Simulation summary

low-density a-InGaZnO4 model with ρ = 5.53 g·cm⁻³, Ga atom (bonded to 4 O; 3.70 Å from the defect) at an O vacancy holding one H (charge -1; as H on metal; the missing O was bonded to 2 In and 1 Zn; nearest metals Zn at 1.7 Å, In at 1.7 Å, In at 2.3 Å, Zn at 3.2 Å and In at 3.3 Å) by r²SCAN (remark: such values missed their lab check; a learned potential made the glass; metals trap two of the electrons, and in HSE06 such forms are almost never as stable as charge +1) -> ⁷¹Ga quadrupolar coupling constant C_Q -17.6 MHz, asymmetry parameter η of the electric field gradient tensor 0.87
the gas-phase dissociative ionization e⁻ + Ni(CO)4 → Ni(CO)3⁺ + CO + 2 e⁻ by ωB97M-V//ωB97X-D3(BJ) (remark: not checked against measurements; unsure, as CCSD(T) disagrees; the double hybrid and the other functionals disagree) -> thermochemical threshold at 0 K 8.54 eV
conversion of the ring species cyclo[CH2CH2CH2CH2CHCH]* to cyclo[CH2CH2CH2CHCHCH]* with release of H* onto Ru(10-11) by r²SCAN+rVV10//rev-vdW-DF2 (remark: the same calculation in rev-vdW-DF2 missed its lab check) -> activation energy from the adsorbed reactant 0.14 eV, E_TS relative to the gas-phase reactant -1.87 eV
an O vacancy with added H near the interface of amorphous SiO2 on amorphous InGaZnO4 (model 2), 0.5 Å into the amorphous InGaZnO4 from interface 2 by r²SCAN (remark: one site in one model; the passivant doesn't stay bonded at the defect; this method missed its lab check) -> O–H bond length in charge state +3 0.978 Å, harmonic ν(O-H) at charge state +3 3486 cm^-1, anharmonic O-H stretch vibration wavenumber, q = +3 3229 cm^-1, harmonic vibrational frequency of the O-D stretch, charge +3 2538 cm^-1, anharmonically corrected O-D stretch wavenumber for charge state +3 2403 cm^-1
heavily doped β-Ga2O3 (C2/m) in which Mo occupies 2.5% of the Ga positions (N_Mo = 9.5×10²⁰ cm⁻³), periodic array of neutral dopants, site beside 6 O, at the undoped r2SCAN lattice, no spin-orbit coupling by LAK on r²SCAN geometries (remark: not checked against measurements) -> conduction band velocity renormalization v/v_undoped at the nominal Fermi level for one electron per dopant (corrected for Brillouin-zone folding) 0.99, unfolded CB spectral weight at E_F assuming 1 e⁻ per dopant 98 %, fraction of conduction-band weight on molybdenum at the level one electron per dopant would fill to 0.6 %, projected weight of the undoped conduction band on the atom to be replaced, at the level one electron per dopant would reach 1.3 %
amorphous In-Ga-Zn oxide (In:Ga:Zn = 3:1:2), Zn atom (bonded to 4 O; 3.98 Å from the defect) at an O vacancy (charge +2; the missing O was bonded to 1 In, 1 Ga and 2 Zn; nearest metals Zn at 2.0 Å, Zn at 2.3 Å, In at 2.6 Å, Ga at 2.6 Å and In at 3.3 Å) by r²SCAN (remark: not checked against measurements; a learned potential made the glass; without the cell's charged background, about 0.2 eV higher per unit of positive charge; with the core hole its sign may differ) -> Zn 1s binding energy shift without final-state effects, relative to the Zn average in the defect-free film -0.20 eV, initial-state zinc 1s core-electron binding energy minus that of the same atom without the defect -0.03 eV
MeSH adsorbed on dried amorphous SiO2, with strained, exposed Si and 1.4 free OH per nm², coverage 0.69 per nm², intact by rev-vdW-DF2//r²SCAN+rVV10 (remark: the same calculation in r2SCAN+rVV10 missed its lab check; one small patch, and a learned potential made the glass; the surface is metastable, as it has a lower form) -> electronic adsorption energy ΔE_ads, exothermic negative -0.93 eV
gas-phase reaction Ta(NtBu)(NEtMe)3 + H2O → Ta(NtBu)(NEtMe)2(OH) + HNEtMe by r²SCAN-D4//PBE0-D3(BJ) (remark: not checked against measurements) -> heat of reaction at 298 K (ΔH, negative if exothermic) -52.6 kJ mol⁻¹
gas-phase ion-pair formation e⁻ + Ga(C5Me5)Me2 → Ga(C5Me5)Me⁺ + CH3⁻ + e⁻ by B2GP-PLYP-D3(BJ)//ωB97X-D3(BJ) (remark: not checked against measurements) -> thermochemical threshold at 0 K 7.87 eV
RhSi in P213, Si on Rh's site by RPBE + dilute-defect thermodynamics (remark: not checked against measurements) -> E_f^eff (300 °C, stoichiometric) 3.36 eV, Arrhenius formation energy at 300 °C in Rh-rich material (0.2 at.% excess Rh) 5.37 eV, Arrhenius formation energy at 300 °C in Si-rich material (0.2 at.% excess Si) 1.32 eV
regular Si-Si bond near the Si(001)/SiO2 interface (nitrided SiO2), 1.2 Å into the Si from interface 1, total charge 0, reaction: Si-Si + H2 → Si-H + H-Si by r²SCAN + transition-state theory with a kT/h prefactor (remark: one path at one site in one model; not checked against measurements) -> log10 of the ZPE-corrected forward rate constant in s⁻¹ at 125 °C -14.3, log10 of the ZPE-corrected forward rate constant in s⁻¹ at 400 °C -3.0, log10(k_rev/s⁻¹) with zero-point energy correction at 125 °C -0.6, log10(k_rev/s⁻¹) with zero-point energy correction at 400 °C 5.1
tmeda adsorbed on Si-terminated CoSi2(111), tmeda: tetramethylethylenediamine by r²SCAN+rVV10//rev-vdW-DF2 (remark: the same calculation in rev-vdW-DF2 missed its lab check on binding energies) -> harmonic free energy of adsorption at 10 Pa and 200 °C -0.32 eV, harmonic free energy of adsorption at 10 Pa and 300 °C -0.02 eV, harmonic free energy of adsorption at 10 Pa and 400 °C 0.28 eV
polar orthorhombic (Pca21) HfO2 with La on 12.5% of the cation sites, Ti on 6.25% of the cation sites and compensating vacancies on 3.12% of the O sites, stress-free, one quasi-random Hf26La4Ti2O62 cell, single domain, axis 1 the long one and 3 along the polarization as counted from fluorite by HSE06 (remark: not checked against measurements; the polar phase is strongly distorted; functionals disagree widely) -> e33 -1.08 C/m²
AlN, vacancy-mediated B diffusion on the Al sublattice, path: the lowest for long-range travel within one plane, charge -3 by r²SCAN (remark: not checked against measurements) -> migration energy barrier 1.98 eV
MgCl2 (10-14), reaction Mg(THF)2* + 2 Cl* → Mg vacancy + MgCl2(THF)2(g) at a top Mg atom (originally bonded to 5 Cl), 1.56 nm² cell by rev-vdW-DF2//r²SCAN+rVV10 (remark: not checked against measurements; a state may be metastable) -> energy required for desorption of the etch product 2.23 eV
one Sb atom on free-standing graphene with a six-atom hole (one ring) whose 6 rim atoms are replaced by O, where it lands by r²SCAN+rVV10 (remark: this method missed its lab check) -> vertical distance from the sheet midplane 2.52 Å
Cu(111) (clean surface), reaction [CH3O3S]* + HfCp(NMe2)3 → NMe2* + [CH3O3S]Hf(C5H5)(NMe2)2 (HfCp(NMe2)3 = (cyclopentadienyl)tris(dimethylamido)hafnium) at a full inhibitor layer of methanesulfonic acid (bound by MeSO3H → CH3SO3* + ½ H2; 5.4 per nm²), 1.48 nm² cell, gas at 10 Pa by transition-state theory on r²SCAN+rVV10 (remark: not checked against measurements; a surface atom is drawn up, over an unknown barrier; an inhibitor lifts off the surface, over an unknown barrier; from a constrained structure, not a true saddle; the reference layer relaxed to a lower form; with estimated vibrations) -> base-10 logarithm of the Arrhenius A factor for reaction from the adsorbed precursor state in s⁻¹ at 250 °C 12.7, log10 k_fwd (k_fwd in s⁻¹, adsorbed reactant) at 250 °C -5.8
amorphous oxide of Ga and Zn in the atomic ratio 1:5, Zn atom (bonded to 3 O and 1 H; to 4 O without the defect; 1.76 Å from the defect) at interstitial H (charge -1; as H on metal; nearest metals Zn at 1.7 Å, Zn at 1.8 Å, Zn at 2.6 Å, Zn at 3.3 Å and Zn at 3.3 Å) by LAK on r²SCAN geometries (remark: such values missed their lab check; a learned potential made the glass; usually not the lowest form at this charge) -> ⁶⁷Zn NQCC (C_Q) -22.4 MHz
gaseous Ta(NtBu)(OH)3, name: (tert-butylimido)trihydroxotantalum by r²SCAN-D4//ωB97X-D3(BJ) (remark: not checked against measurements) -> vertical IE 8.70 eV, first adiabatic ionization energy 7.85 eV
SiGe (space group F-43m) doped with 7.3×10²⁰ cm⁻³ Bi occupying 3.12% of the Ge sublattice, ordered alloy, periodic array of neutral dopants, at the undoped r2SCAN lattice, no spin-orbit coupling by LAK on r²SCAN geometries (remark: not checked against measurements) -> ΔE_C on doping, lowest sublevel of the split edge -0.090 eV, spectral weight carried by the lowest level arising from the conduction-band-edge splitting 86 %, energy shift on doping of the second-lowest component of the split conduction band minimum 0.050 eV, CB-edge spectral weight in the 2nd-lowest split level 7 %
gaseous TaH2F, name: fluorodihydridotantalum by ωB97M-V//ωB97X-D3(BJ) (remark: the singlet is spin-contaminated, so the true gap is probably about twice this) -> singlet energy relative to the triplet (without ZPE) 0.21 eV
a-Ga2O3, O atom (bonded to 3 Ga; 2.79 Å from the defect) at interstitial H (charge -1; as a hydroxyl; nearest metals Ga at 2.4 Å, Ga at 2.6 Å, Ga at 2.7 Å, Ga at 2.8 Å and Ga at 2.9 Å) by r²SCAN (remark: not checked against measurements; a learned potential made the glass; metals trap two of the electrons, and in HSE06 such forms are almost never as stable as charge +1; includes a lasting rearrangement of the glass; without the cell's charged background, about 0.2 eV higher per unit of positive charge; with the core hole its sign may differ) -> O 1s binding energy shift without final-state effects, relative to the O average in the defect-free film -0.39 eV, initial-state oxygen 1s core-electron binding energy minus that of the same atom without the defect 0.05 eV
CaPt2 in P6_3/mmc, hexagonal, r2SCAN structure by LAK -> average Fermi velocity 4.22 ×10⁵ m/s
non-crystalline In–Ga–Zn oxide with [In]:[Ga]:[Zn] = 4:2:3, In atom (with a share of the trapped electrons; neighbours O at 2.07, 2.16, 2.19 and 2.23 Å; nearest metal In at 2.94 Å; 2.0 Å from the defect) at an O vacancy (charge 0; the missing O was bonded to 3 In; nearest metals In at 1.6 Å, In at 2.0 Å, In at 2.2 Å, Ga at 3.0 Å and Zn at 3.2 Å) by HSE06 on r²SCAN geometries (remark: such values missed their lab check, which had only other elements; a learned potential made the glass; the sign means little, as η is near 1) -> ¹¹⁵In C_Q -95 MHz, asymmetry parameter η of the electric field gradient tensor 0.98
tungsten substituting for indium together with added hydrogen near the amorphous HfO2/amorphous In3GaZn2O8 interface, 1.3 Å into the amorphous In3GaZn2O8 from interface 1 by HSE06 (remark: one site in one model) -> integrated spin density in charge state +2 0.00 μ_B
P42/nmc-phase Hf0.5Zr0.5O2 (tetragonal), clamped to the polar phase's (001) plane at -3% biaxial strain, in its own lowest orientation, one quasi-random Hf16Zr16O64 cell by r²SCAN+rVV10 -> ECN of Hf 6.5, mean Hf bond length 2.123 Å, ECN of Zr 6.6, mean Zr bond length 2.136 Å, ECN of O 3.3, mean O bond length 2.130 Å
the reaction AlClI2* → AlI2* + Cl* on Al/Ni-terminated NiAl(110) by harmonic transition-state theory on RPBE//rev-vdW-DF2 (remark: a pose with a barely broken bond is lower) -> log10 k_fwd (s⁻¹) at 200 °C 8.4, log10 k_fwd (s⁻¹) at 300 °C 9.2, log10 k_fwd (s⁻¹) at 400 °C 9.7
amorphous In-Zn oxide (In:Zn = 1:2), In atom (neighbours O at 2.04, 2.05, 2.08 and 2.10 Å; nearest metal Zn at 3.05 Å; 2.53 Å from the defect) at an O vacancy (charge +1; the missing O was bonded to 4 In; nearest metals In at 1.9 Å, In at 2.1 Å, In at 2.5 Å, Zn at 2.9 Å and In at 2.9 Å) by LAK on r²SCAN geometries (remark: a learned potential made the glass; it may ionize in a larger cell; this form is never the stable one in HSE06) -> integrated s spin density within the atom's PAW sphere 0.001 electrons, α minus β p-electron population in the atom's PAW sphere -0.002 electrons, d contribution to the atomic spin moment inside the PAW sphere 0.001 electrons
gaseous RhCp(CO)(PH3)⁻, doublet, anion of: carbonyl(cyclopentadienyl)(phosphine)rhodium by ωB97X-D3(BJ) -> min. Rh-C distance (centre to ligand) 1.840 Å, maximum Rh–C distance (central atom to ligand) 2.726 Å, internuclear separation R(Rh–P) 2.191 Å, ∠(C–Rh–Cp_cent) 138 deg, C–Rh–P angle 93 deg, Cp(centroid)–Rh–P angle 129 deg
Mn at the coherent Rh(111)/Ru(0001) interface, most stable site, one solute atom per 0.75 nm², matched at 1:1 surface cells, rotated by 0°, Ru strained by -0.6% and -0.6% by r²SCAN (remark: an idealized interface, with no sites tried inside the Ru) -> r_min(Mn–Rh) measured from the solute 2.68 Å, Bader charge of the Mn solute 0.89 e, Hirshfeld magnetic moment on the Mn solute atom 3.66 μ_B, Voronoi atomic volume of segregated Mn 13.8 Å^3
N at the Σ9 (221)[1-10] symmetric tilt grain boundary in fcc Rh, interstitial, 4.62 solute atoms per nm² by r²SCAN -> minimum N-Rh distance 2.01 Å, Bader charge of the N solute -0.82 e, additional expansion perpendicular to the boundary plane vs. the clean boundary 0.20 Å
adsorbed Al(CH3)2 on Al/Sc-terminated Al3Sc(111) by rev-vdW-DF2 -> shortest bond from adsorbate Al to surface Al 2.70 Å, minimum adsorbate–surface Al–Sc distance 2.83 Å, minimum adsorbate–surface C–Sc distance 2.72 Å, longest aluminum-carbon bond length in the adsorbate 2.01 Å, longest carbon-hydrogen bond length in the adsorbate 1.11 Å